DFT results

At the PBEsol level, As substituting for Se in Hg3Se2Cl2 (I213) (1 in 8) shows a calculated largest E<sub>g</sub> near the Fermi energy of 0.665 eV and a calculated HOMO-LUMO gap of 0.250 eV. Experiment gives undoped Hg3Se2Cl2 (I213) a band gap of 3.2 eV.
At the MS1 level, a neutral Pd vacancy (site 4 of 4) in Pd9In2Sb (P4/mmm) (24-atom cell) shows a DOS within ~0.4 eV of E<sub>F</sub> of 0.560 states/eV per atom.
At the OFR2 level, Fr<sub>5</sub>PtPoO<sub>2</sub> (P4/mmm) (remark: doubtful: the average over energy may be far from the value at the Fermi level itself, and can even change the other way) shows a DOS within ~0.4 eV of E<sub>F</sub> of 0.588 states/eV per atom.
According to r2SCAN+rVV10, the neutral W vacancy (V<sub>W</sub>) (next to 2 Se and 4 Te) in ordered W<sub>0.5</sub>Mo<sub>0.5</sub>Se<sub>0.5</sub>Te<sub>1.5</sub> (Pmm2) (vs. pure elements, 24 atoms/cell) has a formation energy E<sub>f</sub> of 3.35 eV.
At the r²SCAN level, an As atom occupying a Te lattice site (As<sub>Te</sub>) (next to 3 Hf) in a sheet of Hf<sub>3</sub>SnSe<sub>6</sub>Te<sub>2</sub> (1-in-6 replacement) shows a substitutional energy of 1.23 eV.
At the PBEsol level, Co<sub>5</sub>Pd<sub>3</sub>(11-20) surface (P3m1) (film thickness 3.9 Å) shows a DOS within ~0.2 eV of E<sub>F</sub> of 1.214 states/eV per atom, a spin polarization P close to the Fermi level of -70.98 % and a maximum atom-resolved spin moment of 2.010 μ_B.
At the PBEsol level, a Fe atom occupying a Zr lattice site (Fe<sub>Zr</sub>) in AlB2-type ZrB<sub>2</sub> (1-in-8 replacement) shows a DOS within ~0.4 eV of E<sub>F</sub> of 0.193 states/eV per atom, a spin polarization P close to the Fermi level of -6.80 %, a net spin magnetisation per cell of 2.828 μ_B and a maximum atom-resolved spin moment of 2.559 μ_B.
According to LDA, Cr<sub>3</sub>C<sub>2</sub>(0001) surface (R-3c) (film thickness 9.1 Å) has a DOS within ~0.2 eV of E<sub>F</sub> of 0.817 states/eV per atom.
According to PBEsol+SOC, the (10-11) surface of V7Fe6 (R-3m) (4.0 Å film) (remark: doubtful) has a work function of 4.33 eV.
According to HSEsol, BaTi<sub>2</sub>Nb<sub>2</sub>O<sub>6</sub> (P4/mmm) has a calculated HOMO-LUMO gap of 0.059 eV.
According to OFR2, ordered Hf<sub>0.5</sub>Ti<sub>0.5</sub>Si<sub>2</sub> (Pmma) has a DOS within ~0.4 eV of E<sub>F</sub> of 0.273 states/eV per atom.
At the PBEsol level, a Br atom occupying a S lattice site (Br<sub>S</sub>) in HgFeC<sub>4</sub>N<sub>4</sub>S<sub>4</sub> (I-4) (1-in-8 replacement) shows a DOS within ~0.4 eV of E<sub>F</sub> of 0.203 states/eV per atom, a spin polarization P close to the Fermi level of -95.92 %, a net spin magnetisation per cell of 7 μ_B and a maximum atom-resolved spin moment of 2.885 μ_B.
According to PBEsol, Ti<sub>2</sub>Sn(10-10) surface (P6<sub>3</sub>/mmc) (film thickness 16.3 Å) has a specific surface energy of 1.90 J/m^2.
At the HSE06+D3(BJ) level, CaAgSeCl (R-3m) shows a calculated largest E<sub>g</sub> near the Fermi energy of 2.624 eV and a calculated HOMO-LUMO gap of 2.624 eV.
At the r2SCAN+D3(BJ)-ATM level, the (10-10) surface of Hf6GaSb2 (P-62m) (6.5 Å film) shows a DOS within ~0.2 eV of E<sub>F</sub> of 1.070 states/eV per atom.
At the mBEEF level, YTlGeBr<sub>6</sub>(11-20) surface (P312) (film thickness 10.8 Å) shows an ionization energy of 6.94 eV.
According to HSE06, Na<sub>3</sub>BS<sub>3</sub> (C2/c) has a calculated largest E<sub>g</sub> near the Fermi energy of 3.657 eV and a calculated HOMO-LUMO gap of 3.657 eV.
At the sX-LDA level, Fr2NaAlCl6 (Fm-3m) shows a calculated bandgap of 4.74 eV.
According to PBEsol, Y4Zr4Bi3Sb (Amm2) has a DOS within ~0.4 eV of E<sub>F</sub> of 0.898 states/eV per atom and a mixing energy relative to YZrSb and YZrBi in the I4/mmm structure of 1.201 meV/atom.
At the r2SCAN+D3(BJ)-ATM level, a 2D sheet of ZrTi<sub>2</sub>Se<sub>6</sub> (C2/m) (number of layers: 1) shows a formation energy from the elements of -1.31 eV/atom.
At the HSE06 level, Cu substituting for Mg in Mg2HgZnSe4 (I-42m) (1 in 8) shows a calculated largest E<sub>g</sub> near the Fermi energy of 1.525 eV, a calculated HOMO-LUMO gap of 0.000 eV, a net spin magnetisation per cell of 1 μ_B and a maximum atom-resolved spin moment of 0.269 μ_B.
At the HSEsol level, an Y atom occupying a Ba lattice site (Y<sub>Ba</sub>) in BaLaTi<sub>2</sub>O<sub>6</sub> (P4/mmm) (1-in-4 replacement) shows a DOS within ~0.4 eV of E<sub>F</sub> of 0.242 states/eV per atom.
According to PET-OMAD-S (machine-learned potential), Ta5Ti6NbAl12 (I4/mmm) has an atomic volume of 16.1 Å³ per atom.
According to r²SCAN, the (001) surface of AgAl (P21/m) (13.3 Å film) has an average distance from each atom to its closest neighbor of 2.678 Å, a film thickness measured between the outermost atomic centers of 11.60 Å and a closest atom–atom distance of 2.614 Å.